Calculated properties

crystal & symmetry & case & theory & remark & result \\
\hline
single Ru adatom on the Co(0001) surface & - & - & r2SCAN+rVV10 & this method missed its lab check on barriers & lowest hopping diffusion barrier 0.066 eV \\
decomposition of surface-bound AlCl3 to surface-bound AlCl2 and chlorine adatom on Mo(111) & - & - & r2SCAN+rVV10//rev-vdW-DF2 & this method puts whole depositions too far uphill & ΔE_rxn (species adsorbed separately) -0.22 eV \\
amorphous indium gallium zinc oxide with an atomic ratio of In:Ga:Zn = 1:2:1 & - & O atom (bonded to 1 In, 2 Ga and 1 Zn at 1.96 to 2.17 Å), melt-quench model no. 1, without defects & HSE06 on r2SCAN geometries & such values missed their lab check; a learned potential made the glass & electric quadrupole coupling constant C_Q of the O-17 nucleus 1.76 MHz \\
scandium and niobium co-doped HfO2, antipolar orthorhombic phase (Pbca), at 6.25% and 6.25% of cation sites, respectively & - & zero external stress, random alloy modelled by one Hf28Sc2Nb2O64 SQS & r2SCAN+rVV10 & - & ECN(O) 3.4; mean bond distance of O to its bonded neighbours 2.125 angstrom \\
the gas-phase reaction SiHCl3 → SiHCl2 + Cl & - & - & PBE0-D3(BJ) & - & Si-Cl internuclear distance to the outgoing ligand in the undissociated reactant 2.030 angstrom; total Wiberg-Mayer bond index to the leaving ligand 0.91; relaxed force constant of the breaking bond 300 N/m; net Bader charge on the leaving group in the reactant -0.75 e; electronic bond dissociation energy without fragment relaxation 458 kJ mol⁻¹ \\
gaseous InH(NMe2)2 & - & name: bis(dimethylamido)hydridoindium & ωB97M-V without VV10//ωB97X-D3(BJ) & - & dipole moment μ 0.10 D \\
gas-phase electron-impact dissociative ionization e + RuO2H → RuO2⁺ + H + 2e & - & - & CCSD(T)//ωB97X-D3(BJ) & not checked against measurements; some of this molecule's thresholds have a large triples correction & 0 K thermochemical threshold energy 12.50 eV \\
otherwise clean Ge(001)-2×1 in which the first atom's dimer partner is one As atom & - & reaction H* + H* → H2(g) (recombinative desorption) at neighbouring atoms of two dimers in one row (Ge-H and Ge-H), 2.56 nm² slab cell & transition-state theory on RPBE//r2SCAN+rVV10 & r2SCAN+rVV10 missed its lab check on barriers & common logarithm of the reaction rate constant over the barrier (s⁻¹) at T = 300 °C 1.7; common logarithm of the reaction rate constant over the barrier (s⁻¹) at T = 400 °C 3.5; common logarithm of the reaction rate constant over the barrier (s⁻¹) at T = 500 °C 4.7 \\
wurtzite Al0.67Sc0.33N with Ca on 2.08% of the cation sites and O on 2.08% of the anion sites & - & stress-free, one quasi-random Al31Sc16CaN47O cell & r2SCAN & - & κ⊥ (static, perpendicular to c, fixed strain) 9.52; clamped static relative permittivity along the c axis 13.25 \\
amorphous indium gallium zinc oxide with an atomic ratio of In:Ga:Zn = 2:1:2 & - & O atom (bonded to 2 In, 1 Ga and 1 Zn at 2.01 to 2.20 Å), melt-quench model no. 2, without defects & LAK on r2SCAN geometries & such values missed their lab check; a learned potential made the glass & electric quadrupole coupling constant C_Q of the O-17 nucleus 1.73 MHz \\
interfacial Cl in the Cu(111)/Ta-TaN(0001) coincidence interface (Ta-terminated TaN, WC structure type) & - & A = 0.66 nm² per solute, coincidence lattice of 4:3 surface meshes, azimuthal rotation 30°, TaN strained by -0.6% and -0.6% & RPBE & not checked against measurements; an idealized interface, with no sites tried inside the TaN & segregation energy at the most stable site, relative to a substitutional site in bulk Cu (negative = favorable segregation) -0.54 eV \\
bare W(110) & - & reaction [C4H10O3P]H* + Mo(NtBu)2(NMe2)2 → [C4H10O3P]Mo(NtBu)2(NMe2)* + HNMe2 (Mo(NtBu)2(NMe2)2 = bis(tert-butylimido)bis(dimethylamido)molybdenum) at a full inhibitor layer of butylphosphonic acid (bound by BuPO3H2 → PC4H10O3* + ½ H2; 5.4 per nm²), less one molecule per cell,, 1.48 nm² cell & optB88-vdW//r2SCAN+rVV10 & not checked against measurements; from a constrained structure, not a true saddle; other bonds change too; the reference layer relaxed to a lower form; the top may be a constrained point on the way into the layer & transition-state energy relative to the separated reactants -0.14 eV; transition-state energy relative to the adsorbed state 0.79 eV \\
MoSi2 & I4/mmm & free-standing 0.68 nm thick (110) film, 3 atomic layers, 300 K, current along [1-1-1] & PBEsol on rescaled r2SCAN geometries & not checked against measurements & ballistic conductance per width G/W at -0.2 eV relative to the Fermi level 7.02 G₀/nm; ballistic conductance per width G/W at -0.1 eV relative to the Fermi level 5.85 G₀/nm; ballistic conductance per width G/W at +0.1 eV relative to the Fermi level 4.57 G₀/nm; ballistic conductance per width G/W at +0.2 eV relative to the Fermi level 3.80 G₀/nm \\
amorphous indium gallium zinc oxide with an atomic ratio of In:Ga:Zn = 2:1:3 & - & Zn atom (bonded to 4 O; 3.29 Å from the defect) at interstitial H (charge -1; as H on metal; nearest metals In at 1.8 Å, In at 2.5 Å, In at 2.9 Å, In at 3.2 Å and Zn at 3.3 Å) & LAK on r2SCAN geometries & such values missed their lab check; a learned potential made the glass; usually not the lowest form at this charge & C_Q (e²qQ/h) of ⁶⁷Zn -9.1 MHz \\
hcp Ru (20-21)[1-210] symmetric tilt grain boundary containing Zn & - & areal solute density 1/0.72 nm⁻² & r2SCAN & only its sign was checked against measurements; the host has moments that may be an artifact & free-surface minus interface segregation energy per solute atom (Rice-Wang, negative = embrittling), with the solute at its as-cleaved surface site -0.76 eV; W_sep(segregated) − W_sep(clean), as-cleaved solute position -0.17 J/m2 \\
amorphous In2O3 & - & O atom (neighbours In at 2.02 Å (which has 4 O), In at 2.06 Å (6 O), In at 2.10 Å (5 O); 2.45 Å from the defect) at an O vacancy holding one H (charge +1; as H on metal; the missing O was bonded to 4 In; nearest metals In at 2.0 Å, In at 2.5 Å, In at 2.6 Å, In at 3.0 Å and In at 3.7 Å) & HSE06 on r2SCAN geometries & such values missed their lab check; a learned potential made the glass & electric quadrupole coupling constant C_Q of the O-17 nucleus 5.06 MHz; EFG asymmetry parameter η 0.33 \\
HfZrO4 & Pc, #7 & W_{Hf} defect, net spin moment: 2 μB for charge 0, 3 μB for charge -1 & HISS & such values missed their lab check & E_rel (q = 0, from the q = -1 geometry) 1.47 eV; S (q = 0, from the q = -1 geometry) 44; effective harmonic phonon energy of the q = 0 potential energy curve in the 0/-1 configuration coordinate diagram 29 meV; effective harmonic phonon energy of the q = -1 potential energy curve in the 0/-1 configuration coordinate diagram 24 meV \\
bare tetragonal SrTiO3(001), SrO-ended & - & etch step SF4(g) → F (on 2 Sr) + F (on 3 Sr and 1 Ti) + SF2 (on 2 O and 2 Sr) (SF4 breaking its S-F bond), 1.21 nm² cell & r2SCAN+rVV10 & the saddle covers only a later part of the step & difference in zero-point vibrational energy between the transition state and the separated reactants -0.01 eV \\
gas-phase ion-pair formation e⁻ + MoCl5(NMe3) → MoCl5⁻ + NMe3⁺ + e⁻ & - & - & r2SCAN-D4//ωB97X-D3(BJ) & not checked against measurements & 0 K thermochemical threshold energy 4.42 eV \\
titanium-doped HfO2 in the polar Pca2_1 phase, Ti on 6.25% of cation sites & - & -3% biaxial strain relative to the polar phase's (111) plane, lowest-energy orientation for this phase, one Hf30Ti2O64 SQS cell & HSE06 on r2SCAN+rVV10 geometries & not checked against measurements & calculated band gap Eg (counting any defect levels) 4.76 eV \\
gaseous LaOF⁺ & - & doublet, cation of: fluorooxolanthanum & ωB97X-D3(BJ) & - & energy of zero-point vibrations 0.080 eV \\
Si-I & - & nearest-neighbor C_{i}–C_{i} pair, charge -1, C2h symmetry, local vibrational mode: the 3rd highest of 5 & HSE06 at r2SCAN's lattice & - & ω_harm (64-site cell, 1 k-point) 782 1/cm \\
Si dangling bond (backed by two Ge and one O) with B in place of the Si near the interface of HfO2/SiO2 on Si0.75Ge0.25(001) strained to Si & - & 0.4 Å deep in Si0.75Ge0.25 from interface 4, the bottom (001) face of Si0.75Ge0.25 in contact with SiO2 & HISS & one site in one model; not checked against measurements & passivation reaction energy (negative if exothermic) exchanging atoms with α-rhombohedral B and Si (Fermi level at mid-gap of Si0.75Ge0.25) -0.35 eV \\
amorphous indium gallium zinc oxide with an atomic ratio of In:Ga:Zn = 2:3:1 & - & H atom (neighbours Ga at 1.54 Å (which has 3 O); nearest O at 2.24 and 2.62 Å) at an O vacancy holding one H (charge 0; as H on metal; the missing O was bonded to 2 Ga and 1 Zn; nearest metals Zn at 2.1 Å, In at 2.1 Å, In at 2.5 Å, Ga at 3.2 Å and Ga at 3.6 Å) & r2SCAN & a learned potential made the glass; this form is never the stable one in HSE06 & l = 0 component of the spin population in the atom's PAW augmentation sphere 0.002 electrons \\
the second intermediate in the aqueous cleavage of the Si-O bond of Si(OH)2F-OSi(OH)3 (a cluster model of SiO2) by NH2OH (by its O) & - & 3 further explicit waters, etchant at 1 mol/L, associative path; at this point: adduct & ωB97M-V/SMD//B3LYP-D4 & - & Wiberg bond index of the Si–O bond to the leaving group 0.39; IAO net charge q(Si) of the central atom 1.92 e; IAO charge q(O) of the leaving atom -0.87 e \\
protolysis reaction NbCl5(g) + HN(CH3)2(g) → Nb(N(CH3)2)Cl4(g) + HCl(g) & - & - & CCSD(T)//ωB97X-D3(BJ) & the same calculation in ωB97M-V missed its lab check on transition metals' reaction enthalpies & ΔH of reaction at 298 K -15.3 kJ mol⁻¹ \\
bare Cu(111) & - & surface Cu atom (bonded to 9 Cu, and to N of the adsorbate; 0.2 Å above the adsorbate-free surface's top heavy atom; one of 2 alike) beside the adsorbed product of the step aniline → NHPh* + H* (aniline dissociates at a bond to H), coverage 1.14 per nm² & r2SCAN ΔSCF on r2SCAN+rVV10 geometries & its lab check passed, but had no case like this; the product may have lower forms & copper 2p3/2 electron binding energy below the Fermi level after calibration against a single experimental peak 932.44 eV; XPS chemical shift of Cu 2p3/2 from the substrate component -0.36 eV; initial-state component of the Cu 2p3/2 binding energy shift with respect to the substrate line -0.32 eV; final-state (screening) contribution to the Cu 2p3/2 binding energy shift from the substrate line -0.04 eV \\
the gas-phase dissociation MoO(acac) → Mo(acac) + O & - & acac: acetylacetonato & r2SCAN-D4//ωB97X-D3(BJ) & not checked against measurements; a ground state's spin is unsure & bond dissociation energy at 0 K 7.30 eV \\
the gas-phase dissociative ionization e⁻ + PbH → Pb + H⁺ + 2 e⁻ & - & - & PBE0-D3(BJ)//ωB97X-D3(BJ) & not checked against measurements; an atom's spin-orbit lowering may be too small & 0 K thermochemical threshold energy 15.54 eV \\
H/Ge(001)-(2×1), H-covered everywhere but the reaction site & - & reaction Cl* + H* → HCl(g) (recombinative desorption) at neighbouring atoms of two dimers in one row (Ge-Cl and Ge-H), 2.56 nm² slab cell & rev-vdW-DF2//r2SCAN+rVV10 & r2SCAN+rVV10 missed its lab check on barriers; no saddle was found & ΔE‡ 1.92 eV \\
α-quartz SiO2(0001) with a geminal silanol density of 9.7 nm⁻² & - & N atom (in C11H25HfN3; bonded to 2 C and Hf) of reacted HfCp(NMe2)3 (turned into C11H25HfN3 (with H2 from the slab, on O)), 0.70 nm⁻² coverage & r2SCAN ΔSCF on r2SCAN+rVV10 geometries & its lab check passed, but had no case like this; other products may be lower & N 1s core ionization energy (relative to the vacuum level of the surface with no adsorbate, calibrated using one experimental peak) 403.95 eV \\
clean silicon (001) surface with a 2×1 reconstruction & - & reaction Si3H8(g) → SiH(SiH3)2* + H* (dissociative adsorption) at the two atoms of one dimer (bare Ge and bare Ge), 2.36 nm² slab cell & r2SCAN+rVV10 & - & new Si-Ge bond length in the product 2.39 angstrom; new H-Ge bond length in the product 1.54 angstrom \\